Computed values

| compound | symmetry | system | theory | remark | result |
|---|---|---|---|---|---|
| Be3SO2 | No. 36 | - | PBEsol | doubtful | hole mass (harmonic mean over directions) 1.471 m_e |
| D1a WNi4 | - | +2.4% uniaxial strain along [110] | AM05 | - | density of states within about 0.2 eV of the Fermi level 0.894 states/eV per atom; energy relative to the unstrained cell 4.597 meV/atom; uniaxial stress, positive in tension 5.693 GPa |
| intermetallic Pt2CuAl | No. 47 | - | TM | - | volume 13.6 Å³/atom |
| gold indium palladium antimonide (Au2In2PdSb) | No. 160 | - | PET-OMat-S (machine-learned potential) | - | volume 23.6 Å³/atom |
| titanium niobium germanide (TiNbGe) | No. 189 | - | PET-OMAD-S (machine-learned potential) | - | energy of formation -0.63 eV/atom |
| CdZn4Se4Te | R3m | at 0.5 GPa | r²SCAN | - | lowest optical phonon at the zone centre (negative if imaginary) 25.00 cm⁻¹ |
| Cu2CdSnSSe3 | No. 8 | +2% uniaxial strain along [010] | HISS | - | computed band gap 1.29 eV |
| B3AlN3As | Pm | - | PBEsol | - | density of states within about 0.4 eV of the Fermi level 0.153 states/eV per atom; highest zone-centre vibration of the computed cell 1119 cm⁻¹ |